According to r2SCAN, NaBa2Ge2 (#127) has a bulk modulus B0 of 25 GPa.
According to r²SCAN+rVV10, PtSiS (#29) has a V/N of 16 A^3/atom.
At the r²SCAN+rVV10 level, CsPrS2 (R-3m) shows a bulk modulus B0 of 43 GPa.
At the r²SCAN+rVV10 level, Ag6SiO4(SO4) (#141) shows a net magnetic moment μ of 0.0 μ_B/atom.